| compound | space group | functional | result |
|---|---|---|---|
| Sr6GaN5 | P63/mcm | r²SCAN | V<sub>zz</sub>(Sr) 6.91 ×10²¹ V/m²; EFG asymmetry parameter η at the Sr site 0.26; abs(C<sub>Q</sub>) for Sr 51.0 MHz; highest ν<sub>NQR</sub>(Sr) 8.45 MHz; V<sub>zz</sub>(Ga) 20.9 ×10²¹ V/m²; EFG asymmetry parameter η at the Ga site 0.00 |
| SrLuAgS<sub>3</sub> | C2/m, no. 12 | r²SCAN | V<sub>zz</sub>(Lu) 2.91 ×10²¹ V/m²; EFG asymmetry parameter η at the Lu site 0.94; abs(C<sub>Q</sub>) for Lu 246 MHz; highest ν<sub>NQR</sub>(Lu) 47.7 MHz |
| Y3IrCu2Al3 | P-62m | r²SCAN | V<sub>zz</sub>(Y) -2.27 ×10²¹ V/m²; EFG asymmetry parameter η at the Y site 0.15; V<sub>zz</sub>(Cu) 2.94 ×10²¹ V/m²; EFG asymmetry parameter η at the Cu site 0.00; abs(C<sub>Q</sub>) for Cu 15.6 MHz; highest ν<sub>NQR</sub>(Cu) 7.82 MHz |
| Pd<sub>2</sub>Bi<sub>5</sub> | C2/c, no. 15 | r2SCAN+rVV10 | V<sub>zz</sub>(Pd) -0.71 ×10²¹ V/m²; EFG asymmetry parameter η at the Pd site 0.99; abs(C<sub>Q</sub>) for Pd 11.4 MHz; highest ν<sub>NQR</sub>(Pd) 3.01 MHz |
| Rb<sub>2</sub>CdUTe<sub>4</sub> | P2/m, no. 10 | r2SCAN+rVV10 | V<sub>zz</sub>(Cd) 7.18 ×10²¹ V/m²; EFG asymmetry parameter η at the Cd site 0.22 |
| BaGeS<sub>2</sub> | P2<sub>1</sub>/c, no. 14 | r2SCAN+rVV10 | V<sub>zz</sub>(Ba) 8.77 ×10²¹ V/m²; EFG asymmetry parameter η at the Ba site 0.31; abs(C<sub>Q</sub>) for Ba 50.1 MHz; highest ν<sub>NQR</sub>(Ba) 25.4 MHz; V<sub>zz</sub>(Ge) -12.7 ×10²¹ V/m²; EFG asymmetry parameter η at the Ge site 0.42 |
| Y4SiSe2 | Cmcm | r2SCAN+rVV10 | V<sub>zz</sub>(Si) 3.70 ×10²¹ V/m²; EFG asymmetry parameter η at the Si site 0.80; V<sub>zz</sub>(Se) -2.50 ×10²¹ V/m²; EFG asymmetry parameter η at the Se site 0.10 |
| Ti<sub>3</sub>TaNb | C2/m, no. 12 | r²SCAN | V<sub>zz</sub>(Ta) 2.23 ×10²¹ V/m²; EFG asymmetry parameter η at the Ta site 0.09; abs(C<sub>Q</sub>) for Ta 171 MHz; highest ν<sub>NQR</sub>(Ta) 36.6 MHz; V<sub>zz</sub>(Nb) 4.87 ×10²¹ V/m²; EFG asymmetry parameter η at the Nb site 0.46 |
| NiGe | P63/mmc | r²SCAN | V<sub>zz</sub>(Ni) -2.58 ×10²¹ V/m²; EFG asymmetry parameter η at the Ni site 0.00; abs(C<sub>Q</sub>) for Ni 10.1 MHz; highest ν<sub>NQR</sub>(Ni) 5.06 MHz; V<sub>zz</sub>(Ge) 5.13 ×10²¹ V/m²; EFG asymmetry parameter η at the Ge site 0.00 |
| Ca<sub>2</sub>UHfN<sub>4</sub> | P2/m, no. 10 | r²SCAN | V<sub>zz</sub>(Hf) -12.8 ×10²¹ V/m²; EFG asymmetry parameter η at the Hf site 0.81; abs(C<sub>Q</sub>) for Hf 1043 MHz; highest ν<sub>NQR</sub>(Hf) 208 MHz |
| FeZnSb<sub>2</sub> | P-3m1, no. 164 | r²SCAN | V<sub>zz</sub>(Fe) -2.13 ×10²¹ V/m²; EFG asymmetry parameter η at the Fe site 0.77; V<sub>zz</sub>(Zn) -5.29 ×10²¹ V/m²; EFG asymmetry parameter η at the Zn site 0.14; abs(C<sub>Q</sub>) for Zn 15.6 MHz; highest ν<sub>NQR</sub>(Zn) 4.66 MHz |
| CsScP<sub>2</sub>Se<sub>2</sub>S<sub>5</sub> | C2, no. 5 | r2SCAN+rVV10 | V<sub>zz</sub>(Cs) 6.51 ×10²¹ V/m²; EFG asymmetry parameter η at the Cs site 0.56; abs(C<sub>Q</sub>) for Cs 0.540 MHz; highest ν<sub>NQR</sub>(Cs) 0.112 MHz; V<sub>zz</sub>(Sc) -1.19 ×10²¹ V/m²; EFG asymmetry parameter η at the Sc site 0.41 |
| F9 Na1 Pu2 | Cc | r2SCAN+U | V<sub>zz</sub>(Na) 0.67 ×10²¹ V/m²; EFG asymmetry parameter η at the Na site 0.62; abs(C<sub>Q</sub>) for Na 1.68 MHz; highest ν<sub>NQR</sub>(Na) 0.891 MHz |
| Rb<sub>2</sub>NaInP<sub>2</sub> | Ibam, no. 72 | r2SCAN+rVV10 | V<sub>zz</sub>(P) -5.78 ×10²¹ V/m²; EFG asymmetry parameter η at the P site 0.01 |
| Ti<sub>6</sub>O | Cmmm, no. 65 | r²SCAN | V<sub>zz</sub>(O) 1.46 ×10²¹ V/m²; EFG asymmetry parameter η at the O site 0.20; abs(C<sub>Q</sub>) for O 0.905 MHz; highest ν<sub>NQR</sub>(O) 0.269 MHz |
| Mg2HfSnN4 | P2/m | r²SCAN | V<sub>zz</sub>(Hf) 8.25 ×10²¹ V/m²; EFG asymmetry parameter η at the Hf site 0.51; abs(C<sub>Q</sub>) for Hf 673 MHz; highest ν<sub>NQR</sub>(Hf) 140 MHz; V<sub>zz</sub>(Sn) 3.33 ×10²¹ V/m²; EFG asymmetry parameter η at the Sn site 0.46 |
| TlUTiTe<sub>5</sub> | Pmma, no. 51 | r2SCAN+rVV10 | V<sub>zz</sub>(Tl) -5.21 ×10²¹ V/m²; EFG asymmetry parameter η at the Tl site 0.64; V<sub>zz</sub>(Ti) -3.02 ×10²¹ V/m²; EFG asymmetry parameter η at the Ti site 0.11; abs(C<sub>Q</sub>) for Ti 18.0 MHz; highest ν<sub>NQR</sub>(Ti) 3.85 MHz |
| La<sub>12</sub>Co<sub>7</sub>Al | R-3, no. 148 | r²SCAN | V<sub>zz</sub>(Al) 1.99 ×10²¹ V/m²; EFG asymmetry parameter η at the Al site 0.00; abs(C<sub>Q</sub>) for Al 7.04 MHz; highest ν<sub>NQR</sub>(Al) 2.11 MHz |
| C<sub>10</sub>H<sub>8</sub>N<sub>2</sub>O<sub>6</sub>V<sub>2</sub>Zn | P-1, no. 2 | r2SCAN+rVV10 | V<sub>zz</sub>(Zn) -4.09 ×10²¹ V/m²; EFG asymmetry parameter η at the Zn site 0.84; abs(C<sub>Q</sub>) for Zn 12.1 MHz; highest ν<sub>NQR</sub>(Zn) 3.28 MHz |
| AgInSbSe<sub>4</sub> | Imma, no. 74 | r2SCAN+rVV10 | V<sub>zz</sub>(Sb) 1.85 ×10²¹ V/m²; EFG asymmetry parameter η at the Sb site 0.53; abs(C<sub>Q</sub>) for Sb 24.2 MHz; highest ν<sub>NQR</sub>(Sb) 6.92 MHz |
| Ba<sub>2</sub>N<sub>2</sub>S | C2/c, no. 15 | r2SCAN+rVV10 | V<sub>zz</sub>(Ba) -9.17 ×10²¹ V/m²; EFG asymmetry parameter η at the Ba site 0.43; abs(C<sub>Q</sub>) for Ba 52.4 MHz; highest ν<sub>NQR</sub>(Ba) 27.0 MHz; V<sub>zz</sub>(N) -1.53 ×10²¹ V/m²; EFG asymmetry parameter η at the N site 0.29 |
| KInZrF6 | P-31c | r²SCAN | V<sub>zz</sub>(F) 2.48 ×10²¹ V/m²; EFG asymmetry parameter η at the F site 0.39 |
| YAg<sub>4</sub>Zn | C2/m, no. 12 | r²SCAN | V<sub>zz</sub>(Y) 3.90 ×10²¹ V/m²; EFG asymmetry parameter η at the Y site 0.15; V<sub>zz</sub>(Zn) -1.76 ×10²¹ V/m²; EFG asymmetry parameter η at the Zn site 0.58; abs(C<sub>Q</sub>) for Zn 5.20 MHz; highest ν<sub>NQR</sub>(Zn) 1.47 MHz |
| Cu<sub>2</sub>Cd<sub>3</sub>Cl<sub>8</sub> | C2/m, no. 12 | r2SCAN+rVV10 | V<sub>zz</sub>(Cu) 9.40 ×10²¹ V/m²; EFG asymmetry parameter η at the Cu site 0.01; abs(C<sub>Q</sub>) for Cu 50.0 MHz; highest ν<sub>NQR</sub>(Cu) 25.0 MHz |